| Crystal | Space group | Functional | Result |
|---|---|---|---|
| Sr$_{3}$CuIrO$_{6}$ (strontium copper iridium oxide) | C2/c | r2SCAN | average Bader volume of Sr 16.1 Å^3; average Bader volume of Cu 11.8 Å^3; average Bader volume of Ir 11.8 Å^3; average Bader volume of O 13.3 Å^3 |
| Cu$_{6}$F$_{11}$O | P1 | r2SCAN | average Bader volume of Cu 8.8 Å^3; average Bader volume of O 12.5 Å^3; average Bader volume of F 12.3 Å^3 |
| BaRu$_{2}$Ga$_{2}$B (barium ruthenium gallium boride) | P4/mmm | r2SCAN | average Bader volume of Ba 25.2 Å^3; average Bader volume of Ru 18.3 Å^3; average Bader volume of Ga 18.6 Å^3; average Bader volume of B 9.6 Å^3 |
| intermetallic CrFe$_{2}$Ni$_{6}$ | Fmmm | r2SCAN | average Bader volume of Cr 9.9 Å^3; average Bader volume of Fe 10.7 Å^3; average Bader volume of Ni 11.3 Å^3 |
| Y6AmO12 | R-3 | r2SCAN | average Bader volume of Y 12.5 Å^3; average Bader volume of Am 13.9 Å^3; average Bader volume of O 14.7 Å^3 |
| intermetallic Mg$_{2}$PdBi | Pmma | r2SCAN | average Bader volume of Mg 7.2 Å^3; average Bader volume of Pd 32.6 Å^3; average Bader volume of Bi 42.0 Å^3 |
| CScSeY | P$\bar{6}$m2 | r2SCAN | average Bader volume of Y 14.2 Å^3; average Bader volume of Sc 10.5 Å^3; average Bader volume of C 20.3 Å^3; average Bader volume of Se 28.4 Å^3 |
| NiRh3Zn4 | P4/mmm | r2SCAN | average Bader volume of Ni 12.2 Å^3; average Bader volume of Rh 16.1 Å^3; average Bader volume of Zn 10.6 Å^3 |
| Rb2SnO2 | P212121 | r2SCAN | average Bader volume of Rb 27.7 Å^3; average Bader volume of Sn 31.3 Å^3; average Bader volume of O 17.8 Å^3 |
| Sr2MnCmO6 | P21/c | r²SCAN+U | average Bader volume of Sr 16.3 Å^3; average Bader volume of Mn 6.8 Å^3; average Bader volume of Cm 14.7 Å^3; average Bader volume of O 13.2 Å^3 |
| intermetallic Y$_{2}$Zn$_{3}$ | Fdd2 | r2SCAN | average Bader volume of Y 17.8 Å^3; average Bader volume of Zn 23.3 Å^3 |
| GaAl$_{2}$Te$_{3}$ (gallium aluminum telluride) | C2/m | r²SCAN+rVV10 | average Bader volume of Ga 22.8 Å^3; average Bader volume of Al 10.4 Å^3; average Bader volume of Te 46.7 Å^3 |